compound  space group  case  functional  remark  result  lab value
B2PN  P-4m2, no. 115  -  RPBE  -  direction-averaged hole mass m_h (harmonic mean) 0.289 mₑ  -
TiSiC2  R3m  -1% biaxial strain in the (0001) plane  r²SCAN  -  direction-averaged hole mass m_h (harmonic mean) 1.373 mₑ; ΔE vs. the undeformed cell 3.107 meV atom⁻¹; half-trace of the in-plane stress tensor (compression negative) -4.340 GPa  -
alpha-GaN  -  +2% biaxial strain in the (0001) plane  AM05  -  direction-averaged hole mass m_h (harmonic mean) 0.354 mₑ; ΔE vs. the undeformed cell 11.41 meV atom⁻¹; half-trace of the in-plane stress tensor (compression negative) 7.487 GPa  unstrained GaN (wurtzite, P63mc): hole mass = 0.8 m_e
ordered Rb0.5K0.5MgF3  Fm-3m, no. 225  -  PBE  doubtful  direction-averaged hole mass m_h (harmonic mean) 2.659 mₑ  -
Zn5SSe2Te2  R3m  +2.4% uniaxial strain along [11-20], other dimensions held  PBE+D3(BJ)  doubtful: the gap is so narrow that the bands may be inverted  direction-averaged hole mass m_h (harmonic mean) 0.176 mₑ  -
ordered Ge1.5Si1.5N4  Imm2, no. 44  +2.25% biaxial strain in the (100) plane, other dimensions held  r²SCAN  -  direction-averaged hole mass m_h (harmonic mean) 0.771 mₑ; ΔE vs. the undeformed cell 19.14 meV atom⁻¹; half-trace of the in-plane stress tensor (compression negative) 14.83 GPa  -
La2ZrN2S2  P-6m2  -  PBE  -  direction-averaged hole mass m_h (harmonic mean) 0.262 mₑ  -
rutile (TiO2)  -  -  r²SCAN  -  direction-averaged hole mass m_h (harmonic mean) 2.545 mₑ  TiO2 (anatase, I41/amd): hole mass = 0.8 m_e (298 K)
GeSc2Se4  I-4m2, no. 119  -  LDA  doubtful: the gap is so narrow that the bands may be inverted  direction-averaged hole mass m_h (harmonic mean) 0.371 mₑ  -
Na2TeCl3Br3  R3m  -  PBE  -  direction-averaged hole mass m_h (harmonic mean) 1.704 mₑ  -
ordered Na0.5Li0.5BBr4  Amm2, no. 38  -  PBE  -  direction-averaged hole mass m_h (harmonic mean) 3.711 mₑ  -
Pb2CaI6  P3m1, no. 156  -  LDA  -  direction-averaged hole mass m_h (harmonic mean) 0.849 mₑ  -
RbLaS2  R-3m, no. 166  +1.6% uniaxial strain along [0001]  PBE  -  direction-averaged hole mass m_h (harmonic mean) 0.788 mₑ  -
ordered In1.5Al0.5O3  R3, no. 146  -  mBJ  doubtful  direction-averaged hole mass m_h (harmonic mean) 2.788 mₑ  -
YScAl2N4  Pmm2  -4.5% uniaxial strain along [100], other dimensions held  LDA  -  direction-averaged hole mass m_h (harmonic mean) 0.421 mₑ; ΔE vs. the undeformed cell 35.33 meV atom⁻¹; axial stress under uniaxial loading (tensile positive) -25.02 GPa  -
BiS2  C2/m, no. 12  +0.8% uniaxial strain along [100]  SCAN  doubtful  direction-averaged hole mass m_h (harmonic mean) 0.317 mₑ  -
ordered Ge0.5Sn0.5BrI  R3m, no. 160  -  rev-vdW-DF2  doubtful  direction-averaged hole mass m_h (harmonic mean) 2.036 mₑ  -
InB2N3  Fmm2  -  GLLB-SC  doubtful  direction-averaged hole mass m_h (harmonic mean) 1.102 mₑ  -
BaPbSn2O6  I4mm, no. 107  -  PBEsol  doubtful  direction-averaged hole mass m_h (harmonic mean) 1.189 mₑ  -
ScGaAl2N4  Pm  -  PBEsol  doubtful  direction-averaged hole mass m_h (harmonic mean) 1.481 mₑ  -
YSc2In2N5  P1, no. 1  -  PBEsol  -  direction-averaged hole mass m_h (harmonic mean) 0.809 mₑ; G_VRH 108.8 GPa; E_VRH 273.0 GPa; highest zone-center phonon frequency of the computed cell 607.8 cm-1; energy relative to the C2/m ordering 6.359 meV atom⁻¹; Poisson's ratio ν_H in the Hill approximation 0.255  -
CsNbO3  Amm2, no. 38  -  AM05  -  direction-averaged hole mass m_h (harmonic mean) 2.669 mₑ  -
Sn2GeMgO4  -  nanosheet, -0.8% uniaxial strain along a shortest lattice vector  r²SCAN+rVV10  -  direction-averaged hole mass m_h (harmonic mean) 4.902 mₑ; ΔE vs. the undeformed cell 0.211 meV atom⁻¹; uniaxial stress (tension positive) -0.240 N/m  -
BaAg2S2  P-3m1, no. 164  -  PBEsol  -  direction-averaged hole mass m_h (harmonic mean) 0.339 mₑ  -
ordered W0.25Mo0.75SSe  Pm, no. 6  -2% biaxial strain in the (001) plane  GFN1-xTB (tight binding)  doubtful: it relaxed to a cell whose proportions differ from the given one's by over 8%  direction-averaged hole mass m_h (harmonic mean) 1.261 mₑ; ΔE vs. the undeformed cell 8.642 meV atom⁻¹; half-trace of the in-plane stress tensor (compression negative) -3.847 GPa  -
Sc3Ga3WO12  R3, no. 146  on the lattice of In3Ga3WO12  PBE  -  direction-averaged hole mass m_h (harmonic mean) 2.438 mₑ  -
ordered W0.5Mo0.5Te1.25S0.25Se0.5  Cm, no. 8  +1.2% biaxial strain in the (100) plane  rVV10  -  direction-averaged hole mass m_h (harmonic mean) 1.197 mₑ; ΔE vs. the undeformed cell 3.441 meV atom⁻¹; half-trace of the in-plane stress tensor (compression negative) 1.855 GPa  -
GaAl2Sb3  I-4m2, no. 119  +1% uniaxial strain along [001]  r²SCAN  -  direction-averaged hole mass m_h (harmonic mean) 0.155 mₑ  -
ordered W0.5Mo0.5O3  Cmm2, no. 35  started as Cmm2 (form 1)  PBEsol  doubtful  direction-averaged hole mass m_h (harmonic mean) 1.779 mₑ  -
La2PbSnO6  R-3, no. 148  -  PBE  -  direction-averaged hole mass m_h (harmonic mean) 1.758 mₑ  -
Pb2TiSnO6  P4mm, no. 99  +3.6% biaxial strain in the (110) plane  PBEsol  -  direction-averaged hole mass m_h (harmonic mean) 0.672 mₑ; ΔE vs. the undeformed cell 21.15 meV atom⁻¹; half-trace of the in-plane stress tensor (compression negative) 7.009 GPa  -
AlB3N4  Imm2, no. 44  at 4 GPa  r²SCAN+D3(BJ)  doubtful  direction-averaged hole mass m_h (harmonic mean) 1.135 mₑ  -